{"formula": "hydrogen-passivated silicon (110) surface outside the reaction site", "case": "reaction SiHCl3(g) → SiCl3* + H* (dissociative adsorption) at two top atoms that surface each other across a trough (bare Si and bare Si), 1.25 nm² slab cell", "xc": "transition-state theory on r²SCAN+rVV10", "remark": "this method missed its lab check on barriers", "log10 of the rate constant of crossing the barrier in s⁻¹ (from the adsorbed state, 800 °C)": 11.7}
{"formula": "Si0.5Ge0.5(001)-2×1:H", "case": "reaction H* + H* → H2(g) (recombinative desorption) at the two atoms of one dimer (Si-H and Si-H), 2.46 nm² slab cell", "xc": "transition-state theory on ωB97M-V//r²SCAN+rVV10 with a CCSD(T) cluster correction", "remark": "r2SCAN+rVV10 missed its lab check on barriers; one random arrangement of the alloy", "log10 of the rate constant of crossing the barrier in s⁻¹ (400 °C)": -7.9, "log10 of the rate constant of crossing the barrier in s⁻¹ (600 °C)": -3.0, "log10 of the rate constant of crossing the barrier in s⁻¹ (800 °C)": 0.1, "log10 of the rate constant of crossing the barrier in s⁻¹ (1000 °C)": 2.2}
{"formula": "hydroxylated anatase TiO2(001), with 4.7 terminal OH per nm²", "case": "reaction OH* + aniline → NHPh* + H2O (surface group's replacement), 1.28 nm² cell", "xc": "transition-state theory on r²SCAN+rVV10", "remark": "not checked against measurements; the barrier may be largely the molecule's release from another site; the products lie above the transition state", "log10 of the rate constant of crossing the barrier in s⁻¹ (from the adsorbed state, 100 °C)": -0.8, "log10 of the rate constant of crossing the barrier in s⁻¹ (from the adsorbed state, 200 °C)": 2.1, "log10 of the rate constant of crossing the barrier in s⁻¹ (from the adsorbed state, 300 °C)": 4.0, "log10 of the rate constant of crossing the barrier in s⁻¹ (from the adsorbed state, 400 °C)": 5.3}
{"formula": "α-cristobalite SiO2(101) surface with a single-silanol density of 4.9 nm⁻²", "case": "reaction Sn-O-H* + Hf(NMe2)4 → Sn-O-Hf(NMe2)3* + HNMe2 (next cycle's ligand exchange; following O-H* + SnCl4 → O-SnCl3* + HCl and then O-SnCl3* + H2O → O-SnCl2(OH)* + HCl and then O-SnCl2(OH)* + H2O → O-SnCl(OH)2* + HCl and then O-SnCl(OH)2* + H2O → O-Sn(OH)3* + HCl; the grafted Sn is bonded to one O and one OH of the surface), 1.63 nm² slab cell", "xc": "transition-state theory on rev-vdW-DF2//r²SCAN+rVV10", "remark": "r2SCAN+rVV10 missed its lab check on barriers; a lower path may exist; other bonds change too; the products lie above the transition state", "log10 of the rate constant of crossing the barrier in s⁻¹ (from the adsorbed state, 100 °C)": 10.2, "log10 of the rate constant of crossing the barrier in s⁻¹ (from the adsorbed state, 200 °C)": 10.8, "log10 of the rate constant of crossing the barrier in s⁻¹ (from the adsorbed state, 300 °C)": 11.1, "log10 of the rate constant of crossing the barrier in s⁻¹ (from the adsorbed state, 400 °C)": 11.4}
{"formula": "bare AlN(11-20) surface", "case": "reaction Ge (adatom) + Al (top layer) → Ge (top layer) + Al (adatom) (an adatom's exchange into the top layer), 1.07 nm² slab cell", "xc": "transition-state theory on rev-vdW-DF2//r²SCAN+rVV10", "remark": "not checked against measurements; a higher saddle may lie on the way", "log10 of the rate constant of crossing the barrier in s⁻¹ (1100 °C)": 3.9, "log10 of the rate constant of crossing the barrier in s⁻¹ (1350 °C)": 5.4, "log10 of the rate constant of crossing the barrier in s⁻¹ (1600 °C)": 6.4}
{"formula": "otherwise H-terminated 4H-SiC(000-1)", "case": "reaction C2H5* → H* + C2H4(g) (β-hydride elimination; the group's β H atom goes to the C atom that bore the alkyl) at two neighbouring top atoms (C-C2H5 and C-H), 0.98 nm² slab cell", "xc": "transition-state theory on ωB97M-V//r²SCAN+rVV10 with a CCSD(T) cluster correction", "remark": "not checked against measurements; a lower path may exist", "log10 of the rate constant of crossing the barrier in s⁻¹ (1100 °C)": -0.6, "log10 of the rate constant of crossing the barrier in s⁻¹ (1350 °C)": 1.8, "log10 of the rate constant of crossing the barrier in s⁻¹ (1600 °C)": 3.6}
{"formula": "H-saturated Ge(100)-(2×1) dimer surface, one H per dimer atom", "case": "reaction Ge-H* + InMe3 → Ge-InMe2* + CH4 (ligand exchange on a hydrogen-ended surface), 1.28 nm² slab cell", "xc": "transition-state theory on HSE06-D3(BJ)//r²SCAN+rVV10", "remark": "not checked against measurements", "log10 of the rate constant of crossing the barrier in s⁻¹ (from the adsorbed state, 300 °C)": 4.8, "log10 of the rate constant of crossing the barrier in s⁻¹ (from the adsorbed state, 400 °C)": 5.9}
{"formula": "amorphous InGaZnO4 with 6.9 OH per nm²", "case": "reaction O-AlCl2* + H2O → O-AlCl(OH)* + HCl (co-reactant's ligand exchange; following O-H* + AlCl3 → O-AlCl2* + HCl; the grafted Al is bonded to one O and one OH of the surface), 1.16 nm² cell", "xc": "transition-state theory on HSE06-D3(BJ)//r²SCAN+rVV10", "remark": "r2SCAN+rVV10 missed its lab check on barriers; a higher saddle may lie on the way; one patch of a glass that a learned potential made; the barrier may be largely the molecule's release from another site; the products lie above the transition state", "log10 of the rate constant of crossing the barrier in s⁻¹ (from the adsorbed state, 300 °C)": 5.1, "log10 of the rate constant of crossing the barrier in s⁻¹ (from the adsorbed state, 400 °C)": 6.2}
{"formula": "β-Si3N4(0001) with surface group densities of 6.0 nm⁻² for NH2 and 6.0 nm⁻² for NH", "case": "etch step (*N)ZrF3 + HF(g) → *NH + ZrF4(g) (HF breaking the last Zr-N back bond; once the site has reacted with 2 HF; Zr in place of the reacting Si atom; the site also has a dative bond to *NH2), periodic slab with a lateral area of 1.50 nm²", "xc": "transition-state theory on r²SCAN+rVV10", "remark": "this method missed its lab check on barriers; a lower adsorbed state, with the proton already passed, may exist; the products lie above the transition state", "log10 of the rate constant of crossing the barrier in s⁻¹ (from the adsorbed state, 25 °C)": -3.6, "log10 of the rate constant of crossing the barrier in s⁻¹ (from the adsorbed state, 250 °C)": 3.3, "log10 of the rate constant of crossing the barrier in s⁻¹ (from the adsorbed state, 600 °C)": 7.0}
{"formula": "H-covered Si(001)-(2×1) having one As atom as the nearest non-bonded neighbour of the reaction site among equivalent top-layer sites", "case": "reaction H* + H* → H2(g) (recombinative desorption) at neighbouring atoms of two dimers in one row (Si-H and Si-H), no H on As, 2.36 nm² surface cell", "xc": "transition-state theory on HSE06-D3(BJ)//r²SCAN+rVV10", "remark": "r2SCAN+rVV10 missed its lab check on barriers", "log10 of the rate constant of crossing the barrier in s⁻¹ (400 °C)": -3.0, "log10 of the rate constant of crossing the barrier in s⁻¹ (600 °C)": 0.9, "log10 of the rate constant of crossing the barrier in s⁻¹ (800 °C)": 3.4, "log10 of the rate constant of crossing the barrier in s⁻¹ (1000 °C)": 5.1}